When an O atom (bonded to 2 Ga and 1 Zn; 3.27 Å from the defect) at an O vacancy (charge +2; the missing O was bonded to 1 In and 2 Ga; nearest metals In at 2.1 Å, Ga at 2.6 Å, Ga at 2.6 Å, In at 3.3 Å and Zn at 3.4 Å) in InGaZnO4 in a low-density amorphous state at 5.53 g/cm³ is calculated with LAK on r2SCAN geometries (remark: such values missed their lab check; a learned potential made the glass), the quadrupole coupling C_Q of ¹⁷O is 5.66 MHz.